Calculated properties

| Crystal | Case | Method | Remark | Result |
|---|---|---|---|---|
| V_O defect in amorphous In-Ga-Zn oxide, In/Ga/Zn = 2/1/1 | sample #2, 171 atoms | HSE06 (relaxed in HSE06) + transition-state theory with r²SCAN prefactors | a learned potential made the glass; not checked against measurements; corrected for the glass's own relaxation | activation energy of the defect's diffusivity (charge +2, 100 to 400 °C) 1.02 eV; log10 of the diffusivity's Arrhenius prefactor in cm²/s (charge +2, 100 to 400 °C) -2.2 |
| H at an interstitial site in a-InGaZnO₄ | sample #7, 168 atoms | r²SCAN + transition-state theory | a learned potential made the glass; the activation energy is too high, to judge by measurements | activation energy of the defect's diffusivity (charge +1, 100 to 400 °C) 1.15 eV; log10 of the diffusivity's Arrhenius prefactor in cm²/s (charge +1, 100 to 400 °C) -2.1 |
| V_O defect in amorphous In-Ga-Zn oxide, In/Ga/Zn = 1/2/1 | sample #6, 171 atoms | r²SCAN + transition-state theory | a learned potential made the glass; not checked against measurements | activation energy of the defect's diffusivity (charge +2, 100 to 400 °C) 1.31 eV; log10 of the diffusivity's Arrhenius prefactor in cm²/s (charge +2, 100 to 400 °C) -1.9 |
| interstitial H in a non-crystalline In-Ga-Zn mixed oxide (In:Ga:Zn = 1:1:2 by moles of metal) | sample #2, 162 atoms | DD-PBE0 + transition-state theory with r²SCAN prefactors | a learned potential made the glass; the activation energy is too high, to judge by measurements | activation energy of the defect's diffusivity (charge +1, 100 to 400 °C) 1.04 eV; log10 of the diffusivity's Arrhenius prefactor in cm²/s (charge +1, 100 to 400 °C) -2.8 |
| interstitial hydrogen in amorphous indium gallium oxide (In:Ga = 1:5) | mean over samples | HISS + transition-state theory with r²SCAN prefactors | a learned potential made the glass; the activation energy is too high, to judge by measurements | activation energy of the defect's diffusivity (charge +1, 100 to 400 °C) 1.46 eV |
| V_O defect in amorphous In-Ga-Zn oxide, In/Ga/Zn = 1/4/1 | sample #7, 174 atoms | HISS + transition-state theory with r²SCAN prefactors | a learned potential made the glass; not checked against measurements | activation energy of the defect's diffusivity (charge +2, 100 to 400 °C) 1.70 eV; log10 of the diffusivity's Arrhenius prefactor in cm²/s (charge +2, 100 to 400 °C) -2.6 |
| V_O defect in amorphous In-Ga-Zn oxide, In/Ga/Zn = 1/3/2 | sample #7, 168 atoms | HSE06 (relaxed in HSE06) + transition-state theory with r²SCAN prefactors | a learned potential made the glass; not checked against measurements; the highest saddle's energy is only estimated | activation energy of the defect's diffusivity (charge +2, 100 to 400 °C) 1.33 eV; log10 of the diffusivity's Arrhenius prefactor in cm²/s (charge +2, 100 to 400 °C) -1.3 |
| O vacancy in amorphous Ga–Zn–O with a cation ratio Ga:Zn of 1:1 | sample #8, 162 atoms | HISS + transition-state theory with r²SCAN prefactors | a learned potential made the glass; not checked against measurements | activation energy of the defect's diffusivity (charge +2, 100 to 400 °C) 2.53 eV; log10 of the diffusivity's Arrhenius prefactor in cm²/s (charge +2, 100 to 400 °C) 0.3 |
| O vacancy in amorphous In–Zn–O with a cation ratio In:Zn of 1:2 | sample #1, 156 atoms | HSE06 + transition-state theory with r²SCAN prefactors | a learned potential made the glass; not checked against measurements | activation energy of the defect's diffusivity (charge +2, 100 to 400 °C) 1.37 eV; log10 of the diffusivity's Arrhenius prefactor in cm²/s (charge +2, 100 to 400 °C) -1.1 |
| V_O defect in amorphous In-Ga-Zn oxide, In/Ga/Zn = 5/1/6 | sample #6, 162 atoms | HSE06 (relaxed in HSE06) + transition-state theory with r²SCAN prefactors | a learned potential made the glass; not checked against measurements | activation energy of the defect's diffusivity (charge +2, 100 to 400 °C) 0.85 eV; log10 of the diffusivity's Arrhenius prefactor in cm²/s (charge +2, 100 to 400 °C) -1.7 |
| O vacancy in amorphous In–Ga–O with a cation ratio In:Ga of 3:1 | sample #7, 180 atoms | DD-PBE0 + transition-state theory with r²SCAN prefactors | a learned potential made the glass; not checked against measurements | activation energy of the defect's diffusivity (charge +2, 100 to 400 °C) 1.51 eV; log10 of the diffusivity's Arrhenius prefactor in cm²/s (charge +2, 100 to 400 °C) -3.3 |
| interstitial H in a non-crystalline In-Ga-Zn mixed oxide (In:Ga:Zn = 3:1:1 by moles of metal) | mean over samples | DD-PBE0 + transition-state theory with r²SCAN prefactors | a learned potential made the glass; the activation energy is too high, to judge by measurements | activation energy of the defect's diffusivity (charge +1, 100 to 400 °C) 1.28 eV |